Computed values

InGaSb2 (space group Cm) was studied in AM05 (remark: doubtful: it includes the strain energy of another functional's geometry), where its energy of formation equals 0.01 eV/atom.

VCoSi (space group F-43m) was studied in DFT (PBEsol) (remark: doubtful: it includes the strain energy of another functional's geometry), where its energy of formation equals -0.59 eV/atom.

Within DFT (PBE), HfZrTiNi₃Sn₃ (space group Cm) is found to have an energy of formation of -0.61 eV/atom.

Within DFT-LDA, PdTeSe (space group C2/m) (remark: doubtful: it includes the strain energy of another functional's geometry) is found to have an energy of formation of -0.33 eV/atom.

Within DFT (PBE), CdGePAs (space group R3m) (remark: doubtful: it includes the strain energy of another functional's geometry) is found to have an energy of formation of -0.03 eV/atom.

Co₆PdPtSi₈ (space group R3) was studied in DFT (PBEsol), where its energy of formation equals -0.62 eV/atom.

HfSeTe (space group P3m1) was studied in PBE+D3(BJ), where its energy of formation equals -1.07 eV/atom.

wurtzite SiC was studied in PET-OMat-S (machine-learned potential), where its energy of formation equals -0.26 eV/atom. As measured, SiC (cubic, beta, F-43m) has a formation enthalpy of -65.3 kJ/mol (298.15 K).

CuZnO₂ (space group P3m1) was studied in MACE-MPA-0 (machine-learned potential), where its energy of formation equals -1.03 eV/atom.

YSiGeTaO₈ (space group I4̄m2) was studied in DFT (PBE), where its energy of formation equals -2.66 eV/atom.

IrTe2 (space group C2/m) was studied in DFT (PBEsol) (remark: doubtful: it includes the strain energy of another functional's geometry), where its energy of formation equals -0.23 eV/atom.

InAlO₃ (space group R32) was studied in SevenNet-0 (machine-learned potential), where its energy of formation equals -2.23 eV/atom.

Within PBE+D3(BJ), InS (space group P63/mmc) is found to have an energy of formation of -0.59 eV/atom. Experimentally, InS (Pnnm) has a formation enthalpy of -138 kJ/mol.

A sheet of FeNbSe₄ (space group Cm) (1L) was studied in DFT-LDA (remark: doubtful: it includes the strain energy of another functional's geometry), where its energy of formation equals -0.59 eV/atom.

Within DFT-LDA, Co3Ni2Si10 (space group C2/m) (remark: doubtful: it includes the strain energy of another functional's geometry) is found to have an energy of formation of -0.58 eV/atom.

PdNiGeSi (space group P2₁) was studied in r2SCAN+rVV10 (remark: doubtful: it includes the strain energy of another functional's geometry), where its energy of formation equals -0.27 eV/atom.